{"formula": "Sr2Al2SiO7", "sg": "P21", "xc": "r2SCAN+rVV10", "magnetic moment [μB per atom]": 0.0}
{"formula": "PbCd6O8", "sg": "Fm-3m", "xc": "r2SCAN", "magnetic moment [μB per atom]": 0.0}
{"formula": "Be", "sg": "P63/mmc", "xc": "r2SCAN", "magnetic moment [μB per atom]": 0.0}
{"formula": "orthorhombic CdZn2S3", "sg": "Cmc2_1", "xc": "r2SCAN+rVV10", "magnetic moment [μB per atom]": 0.0}
{"formula": "orthorhombic Mo3Be2B2", "sg": "Immm", "xc": "r2SCAN", "magnetic moment [μB per atom]": 0.0}
{"formula": "hexagonal Mn3Al9Si", "sg": "P6_3/mmc", "xc": "r2SCAN", "magnetic moment [μB per atom]": 0.4}
{"formula": "monoclinic Ga3AsS3", "sg": "Cm", "xc": "r2SCAN+rVV10", "magnetic moment [μB per atom]": 0.0}
{"formula": "Pd9Te4", "sg": "P21/c", "xc": "r2SCAN", "magnetic moment [μB per atom]": 0.0}
{"formula": "triclinic Zn7Sn8BiAs16", "sg": "P1", "xc": "HSEsol", "magnetic moment [μB per atom]": 0.0}
{"formula": "rhombohedral Co8MnRh15S32", "sg": "R-3m", "xc": "r2SCAN", "remark": "the magnetic order is undecided", "magnetic moment [μB per atom]": 0.1}
{"formula": "cubic Hf3TiC4", "sg": "Pm-3m", "xc": "r2SCAN", "magnetic moment [μB per atom]": 0.0}
{"formula": "orthorhombic Nb6V3Ni3C2", "sg": "Imm2", "xc": "r2SCAN", "magnetic moment [μB per atom]": 0.0}
{"formula": "UPdSb2", "sg": "P4/nmm", "xc": "r2SCAN+rVV10", "magnetic moment [μB per atom]": 0.0}
{"formula": "anti-K2NiF4-type Sr4Sb2O", "xc": "r2SCAN", "magnetic moment [μB per atom]": 0.0}
{"formula": "BaMg(CO3)2", "sg": "R-3c", "xc": "r2SCAN+rVV10", "magnetic moment [μB per atom]": 0.0}
{"formula": "monoclinic La6Rh3Au", "sg": "P2_1/m", "xc": "r2SCAN", "magnetic moment [μB per atom]": 0.0}